First-principles data

scalar-relativistic ωB97M-V gives an isolated pair of neutral Ti and Pt atoms (lowest electronic state found, head-on collision, by centre-of-mass energy) (remark: not checked against measurements; lacks spin-orbit coupling, which matters here) a distance of closest approach (at 1 eV) of 1.675 Å, a distance of closest approach (at 3 eV) of 1.614 Å, a distance of closest approach (at 10 eV) of 1.481 Å, a distance of closest approach (at 30 eV) of 1.305 Å and a distance of closest approach (at 100 eV) of 1.071 Å.

scalar-relativistic PBE0 predicts that a neutral Cd atom interacting with a neutral Tl atom in vacuum (lowest-energy electronic solution found, head-on encounter, energy as E$_{CM}$) (remark: not checked against measurements; lacks spin-orbit coupling, which matters here) has a distance of closest approach (at 1 eV) of 2.325 Å, a distance of closest approach (at 3 eV) of 2.112 Å, a distance of closest approach (at 10 eV) of 1.837 Å, a distance of closest approach (at 30 eV) of 1.574 Å and a distance of closest approach (at 100 eV) of 1.285 Å.

scalar-relativistic MP2 gives an isolated pair of neutral Rh and Au atoms (lowest electronic state found, head-on collision, by centre-of-mass energy) (remark: not checked against measurements) a distance of closest approach (at 1 eV) of 1.958 Å, a distance of closest approach (at 3 eV) of 1.867 Å, a distance of closest approach (at 10 eV) of 1.690 Å, a distance of closest approach (at 30 eV) of 1.480 Å and a distance of closest approach (at 100 eV) of 1.218 Å.

scalar-relativistic PBE0 gives a neutral He atom interacting with a neutral La atom in vacuum (lowest-energy electronic solution found, head-on encounter, energy as E$_{CM}$) (remark: not checked against measurements) a distance of closest approach (at 1000 eV) of 0.295 Å and a distance of closest approach (at 3000 eV) of 0.1725 Å.

scalar-relativistic LDA predicts that a neutral Os atom interacting with a neutral Pt atom in vacuum (lowest-energy electronic solution found, head-on encounter, energy as E$_{CM}$) (remark: not checked against measurements) has a distance of closest approach (at 1000 eV) of 0.774 Å and a distance of closest approach (at 3000 eV) of 0.587 Å.

scalar-relativistic CCSD(T) predicts that a neutral P atom interacting with a neutral Ta atom in vacuum (lowest-energy electronic solution found, head-on encounter, energy as E$_{CM}$) (remark: not checked against measurements; lacks spin-orbit coupling, which matters here; less sure, as one determinant describes the pair poorly) has a distance of closest approach (at 100 eV) of 1.043 Å.

scalar-relativistic CCSD(T) predicts that a neutral Kr atom interacting with a neutral Ag atom in vacuum (lowest-energy electronic solution found, head-on encounter, energy as E$_{CM}$) (remark: not checked against measurements; less sure, as one determinant describes the pair poorly) has a distance of closest approach (at 1000 eV) of 0.665 Å.

scalar-relativistic LDA gives an isolated pair of neutral H and Zn atoms (lowest electronic state found, head-on collision, by centre-of-mass energy) (remark: not checked against measurements) a distance of closest approach (at 1000 eV) of 0.1608 Å and a distance of closest approach (at 3000 eV) of 0.0813 Å.

scalar-relativistic ωB97M-V gives a neutral Cl atom interacting with a neutral Pb atom in vacuum (lowest-energy electronic solution found, head-on encounter, energy as E$_{CM}$) (remark: not checked against measurements; lacks spin-orbit coupling, which matters here) a distance of closest approach (at 1 eV) of 1.864 Å, a distance of closest approach (at 3 eV) of 1.793 Å, a distance of closest approach (at 10 eV) of 1.636 Å, a distance of closest approach (at 30 eV) of 1.417 Å and a distance of closest approach (at 100 eV) of 1.125 Å.

scalar-relativistic LDA predicts that a neutral Zn atom interacting with a neutral As atom in vacuum (lowest-energy electronic solution found, head-on encounter, energy as E$_{CM}$) (remark: not checked against measurements) has a distance of closest approach (at 1000 eV) of 0.574 Å and a distance of closest approach (at 3000 eV) of 0.3998 Å.

scalar-relativistic PBE0 gives a neutral Ti atom interacting with a neutral Ga atom in vacuum (lowest-energy electronic solution found, head-on encounter, energy as E$_{CM}$) (remark: not checked against measurements) a distance of closest approach (at 1 eV) of 1.911 Å, a distance of closest approach (at 3 eV) of 1.779 Å, a distance of closest approach (at 10 eV) of 1.530 Å, a distance of closest approach (at 30 eV) of 1.267 Å, a distance of closest approach (at 100 eV) of 0.989 Å and a distance of closest approach (at 300 eV) of 0.742 Å.

scalar-relativistic ωB97M-V predicts that an isolated pair of neutral Br and Hf atoms (lowest electronic state found, head-on collision, by centre-of-mass energy) (remark: not checked against measurements) has a distance of closest approach (at 300 eV) of 0.914 Å, a distance of closest approach (at 1000 eV) of 0.675 Å and a distance of closest approach (at 3000 eV) of 0.4988 Å.

scalar-relativistic PBE0 gives a neutral Al atom interacting with a neutral Tc atom in vacuum (lowest-energy electronic solution found, head-on encounter, energy as E$_{CM}$) (remark: not checked against measurements) a distance of closest approach (at 1000 eV) of 0.512 Å and a distance of closest approach (at 3000 eV) of 0.3419 Å.

scalar-relativistic CCSD(T) predicts that an isolated pair of neutral Rh and Sb atoms (lowest electronic state found, head-on collision, by centre-of-mass energy) (remark: not checked against measurements) has a distance of closest approach (at 1 eV) of 1.890 Å, a distance of closest approach (at 3 eV) of 1.820 Å, a distance of closest approach (at 10 eV) of 1.671 Å, a distance of closest approach (at 30 eV) of 1.477 Å and a distance of closest approach (at 100 eV) of 1.220 Å.

scalar-relativistic CCSD(T) gives a neutral C atom interacting with a neutral Cd atom in vacuum (lowest-energy electronic solution found, head-on encounter, energy as E$_{CM}$) (remark: not checked against measurements) a distance of closest approach (at 1 eV) of 1.699 Å, a distance of closest approach (at 3 eV) of 1.558 Å, a distance of closest approach (at 10 eV) of 1.338 Å, a distance of closest approach (at 30 eV) of 1.094 Å, a distance of closest approach (at 100 eV) of 0.831 Å and a distance of closest approach (at 300 eV) of 0.625 Å.

scalar-relativistic MP2 gives a neutral F atom interacting with a neutral Ni atom in vacuum (lowest-energy electronic solution found, head-on encounter, energy as E$_{CM}$) (remark: not checked against measurements) a distance of closest approach (at 1000 eV) of 0.3956 Å and a distance of closest approach (at 3000 eV) of 0.2521 Å.

scalar-relativistic ωB97M-V predicts that a neutral Cs atom interacting with a neutral Hg atom in vacuum (lowest-energy electronic solution found, head-on encounter, energy as E$_{CM}$) (remark: not checked against measurements) has a distance of closest approach (at 1 eV) of 2.812 Å, a distance of closest approach (at 3 eV) of 2.386 Å, a distance of closest approach (at 10 eV) of 1.971 Å, a distance of closest approach (at 30 eV) of 1.636 Å, a distance of closest approach (at 100 eV) of 1.311 Å and a distance of closest approach (at 300 eV) of 1.049 Å.

scalar-relativistic CCSD(T) gives a neutral He atom interacting with a neutral Fe atom in vacuum (lowest-energy electronic solution found, head-on encounter, energy as E$_{CM}$) (remark: not checked against measurements) a distance of closest approach (at 1000 eV) of 0.2191 Å and a distance of closest approach (at 3000 eV) of 0.1178 Å.

scalar-relativistic CCSD(T) gives a neutral Ca atom interacting with a neutral Lu atom in vacuum (lowest-energy electronic solution found, head-on encounter, energy as E$_{CM}$) (remark: not checked against measurements; less sure, as one determinant describes the pair poorly) a distance of closest approach (at 1 eV) of 2.546 Å and a distance of closest approach (at 3 eV) of 2.161 Å.

scalar-relativistic Hartree-Fock gives a neutral V atom interacting with a neutral Bi atom in vacuum (lowest-energy electronic solution found, head-on encounter, energy as E$_{CM}$) (remark: not checked against measurements; lacks spin-orbit coupling, which matters here) a distance of closest approach (at 1 eV) of 2.363 Å, a distance of closest approach (at 3 eV) of 2.133 Å, a distance of closest approach (at 10 eV) of 1.816 Å, a distance of closest approach (at 30 eV) of 1.509 Å, a distance of closest approach (at 100 eV) of 1.189 Å and a distance of closest approach (at 300 eV) of 0.908 Å.

scalar-relativistic ωB97M-V predicts that an isolated pair of neutral Br and Pt atoms (lowest electronic state found, head-on collision, by centre-of-mass energy) (remark: not checked against measurements) has a distance of closest approach (at 300 eV) of 0.936 Å, a distance of closest approach (at 1000 eV) of 0.693 Å and a distance of closest approach (at 3000 eV) of 0.511 Å.

scalar-relativistic LDA gives a neutral F atom interacting with a neutral Ge atom in vacuum (lowest-energy electronic solution found, head-on encounter, energy as E$_{CM}$) (remark: not checked against measurements) a distance of closest approach (at 1 eV) of 1.275 Å, a distance of closest approach (at 3 eV) of 1.240 Å, a distance of closest approach (at 10 eV) of 1.153 Å, a distance of closest approach (at 30 eV) of 1.019 Å, a distance of closest approach (at 100 eV) of 0.824 Å and a distance of closest approach (at 300 eV) of 0.613 Å.

scalar-relativistic CCSD(T) predicts that a neutral Li atom interacting with a neutral Hg atom in vacuum (lowest-energy electronic solution found, head-on encounter, energy as E$_{CM}$) (remark: not checked against measurements) has a distance of closest approach (at 1 eV) of 2.038 Å, a distance of closest approach (at 3 eV) of 1.735 Å, a distance of closest approach (at 10 eV) of 1.373 Å, a distance of closest approach (at 30 eV) of 1.072 Å, a distance of closest approach (at 100 eV) of 0.784 Å and a distance of closest approach (at 300 eV) of 0.555 Å.

scalar-relativistic ωB97M-V gives a neutral F atom interacting with a neutral Kr atom in vacuum (lowest-energy electronic solution found, head-on encounter, energy as E$_{CM}$) (remark: not checked against measurements) a distance of closest approach (at 1000 eV) of 0.4355 Å and a distance of closest approach (at 3000 eV) of 0.2841 Å.

scalar-relativistic PBE0 predicts that an isolated pair of neutral Ge and Pt atoms (lowest electronic state found, head-on collision, by centre-of-mass energy) (remark: not checked against measurements) has a distance of closest approach (at 1000 eV) of 0.674 Å and a distance of closest approach (at 3000 eV) of 0.4986 Å.

scalar-relativistic ωB97M-V gives a neutral Nb atom interacting with a neutral Rh atom in vacuum (lowest-energy electronic solution found, head-on encounter, energy as E$_{CM}$) (remark: not checked against measurements) a distance of closest approach (at 1000 eV) of 0.679 Å and a distance of closest approach (at 3000 eV) of 0.4811 Å.

scalar-relativistic r2SCAN gives an isolated pair of neutral C and Pb atoms (lowest electronic state found, head-on collision, by centre-of-mass energy) (remark: not checked against measurements) a distance of closest approach (at 300 eV) of 0.676 Å, a distance of closest approach (at 1000 eV) of 0.4647 Å and a distance of closest approach (at 3000 eV) of 0.3073 Å.

scalar-relativistic PBE0 gives a neutral Ca atom interacting with a neutral Sc atom in vacuum (lowest-energy electronic solution found, head-on encounter, energy as E$_{CM}$) (remark: not checked against measurements) a distance of closest approach (at 1 eV) of 2.340 Å, a distance of closest approach (at 3 eV) of 1.921 Å, a distance of closest approach (at 10 eV) of 1.569 Å, a distance of closest approach (at 30 eV) of 1.276 Å, a distance of closest approach (at 100 eV) of 0.958 Å and a distance of closest approach (at 300 eV) of 0.718 Å.

scalar-relativistic Hartree-Fock gives a neutral Si atom interacting with a neutral I atom in vacuum (lowest-energy electronic solution found, head-on encounter, energy as E$_{CM}$) (remark: not checked against measurements) a distance of closest approach (at 1000 eV) of 0.563 Å and a distance of closest approach (at 3000 eV) of 0.3773 Å.

scalar-relativistic r2SCAN predicts that a neutral Zn atom interacting with a neutral Hg atom in vacuum (lowest-energy electronic solution found, head-on encounter, energy as E$_{CM}$) (remark: not checked against measurements) has a distance of closest approach (at 1000 eV) of 0.671 Å and a distance of closest approach (at 3000 eV) of 0.4951 Å.

scalar-relativistic ωB97M-V predicts that an isolated pair of neutral Mo and Tc atoms (lowest electronic state found, head-on collision, by centre-of-mass energy) (remark: not checked against measurements) has a distance of closest approach (at 1 eV) of 1.649 Å, a distance of closest approach (at 3 eV) of 1.590 Å, a distance of closest approach (at 10 eV) of 1.475 Å, a distance of closest approach (at 30 eV) of 1.318 Å, a distance of closest approach (at 100 eV) of 1.106 Å and a distance of closest approach (at 300 eV) of 0.902 Å.

scalar-relativistic Hartree-Fock gives a neutral As atom interacting with a neutral Sr atom in vacuum (lowest-energy electronic solution found, head-on encounter, energy as E$_{CM}$) (remark: not checked against measurements) a distance of closest approach (at 3000 eV) of 0.4341 Å.